Calculated properties

Task: estimate the PBE result for cubic CsKSnCl$_6$ in F$\bar{4}$3m, cubic (remark: doubtful: it includes the strain energy of another functional's geometry).
Answer: energy of mixing from Cs2SnCl6 and K2SnCl6 in the Fm-3m structure 4.710 meV/atom